First-principles data

[PBEsol] LaCoGe2Si (Fmm2): Debye temperature from elastic constants = 395.4 K
[MACE-MPA-0 (machine-learned potential)] monoclinic ordered MgZr0.5Ti0.5O3 (P2_1/c, No. 14): Debye temperature from elastic constants = 667.5 K
[PBEsol] Zn2ZrF8 (C2/m): Debye temperature from elastic constants = 334.5 K
[HSE06] orthorhombic LaZn3Si (Fmm2, No. 42): Debye temperature from elastic constants = 387.1 K
[PBEsol] orthorhombic BeHg2S3 (Cmc2_1, No. 36): Debye temperature from elastic constants = 236.9 K, hole effective mass (harmonic mean over directions) = 0.295 m_0
[r²SCAN] Pt2CuAl (Pmmm): Debye temperature from elastic constants = 330.0 K
[PBEsol] orthorhombic LaAuGa2 (Cmcm, No. 63): Debye temperature from elastic constants = 265.6 K
[PBEsol] monoclinic NbMoGe4 (C2/m, No. 12): Debye temperature from elastic constants = 513.7 K
[PBEsol] monoclinic La2PtSi2 (C2/m, No. 12): Debye temperature from elastic constants = 271.1 K
[LDA] trigonal Ca2TeCl2 (P-3m1, No. 164): Debye temperature from elastic constants = 270.2 K
[PET-OMat-S (machine-learned potential)] tetragonal CuNiCo6Al4 (I4/mmm, No. 139): Debye temperature from elastic constants = 519.3 K
[PBEsol] BaAuSbSe3 (P21/m): Debye temperature from elastic constants = 171.5 K
[PBEsol] monoclinic Ba2N2F (C2/c, No. 15): Debye temperature from elastic constants = 239.2 K
[PET-OMat-S (machine-learned potential)] monoclinic In5GeSe2S2 (C2/m, No. 12): Debye temperature from elastic constants = 215.9 K
[PBEsol] orthorhombic Ni2GaGe2 (Pmmn, No. 59): Debye temperature from elastic constants = 333.4 K
[SevenNet-0 (machine-learned potential)] orthorhombic Ca4MgTe5 (Immm, No. 71): Debye temperature from elastic constants = 228.6 K